Computed values

MnO$_{6}$Pd$_{2}$Pt (space group Cmmm)
functional: HSE
heat of formation: -0.73 eV per atom

MoTe$_{6}$TiZr (space group R3)
functional: HSE
remark: doubtful: it includes the strain energy of another functional's geometry
heat of formation: -0.67 eV per atom